Simulation summary

HSE06 hybrid DFT run on trigonal BaInTeO6 (P312, No. 149), neutral O monovacancy, 27-atom cell, from the pure elements (remark: doubtful: it includes the strain energy of another functional's geometry) finished: formation energy = -2.6 eV
DFT (PBEsol) run on Al8P2As3Sb3 (Cm), neutral As vacancy (site 2 of 3), 32-atom cell (remark: doubtful) finished: total magnetization of the cell = 0.110 μ_B, maximum atom-resolved spin moment = 0.021 μ_B
MN15 run on rhombohedral lanthanum oxide (La2O3) (R-3c, No. 167) finished: calculated largest gap near EF = 6.417 eV, calculated occupied-unoccupied gap = 6.417 eV; vs expt.: La2O3 (P-3m1): band gap 6.0 eV (approximate)
N12 run on tetragonal Mg2HgZnSe4 (I-42m, No. 121), (100)-oriented surface, 11.9 Å film (remark: doubtful: it includes the strain energy of another functional's geometry) finished: surface formation energy = 0.6 J/m^2
r²SCAN+D3(BJ)+SOC run on distorted perovskite strontium hafnium sulfide, (100)-oriented surface, 10.6 Å film finished: VBM depth below vacuum = 6.3 eV
r2SCAN meta-GGA run on Si2Se, Bi substituting for Se in a sheet, 1 in 16 finished: substitutional energy = 1.4 eV
WC run on orthorhombic Ti3Ga (Pmmn, No. 59), (100)-oriented surface, 4.6 Å film finished: N(E) within ~0.2 eV of EF = 1.714 states/eV per atom
SevenNet-l3i5 (machine-learned potential) run on YScIn2N4 (P21/m) finished: volume per atom = 13 Å3/atom